Computed values

crystal  case  theory  remark  result
C on O's site in a stack of amorphous Al2O3 between Mo(110) electrodes  in the a-Al2O3 dielectric, 7.9 Å from the terminating plane of the electrode at interface 1, first shell of 3 Al, density per area 8.9×10¹³ cm⁻²  LAK  one site in one model; includes another atom's leaving its site  stable charge state for EF at the electrode Fermi level 0.00 e
gas-phase dissociation NEt⁻ → CH3CHN⁻ + H  parent molecule: ethylnitrene  ωB97M-V//ωB97X-D3(BJ)  not checked against measurements  ΔE of dissociation at 0 K 0.92 eV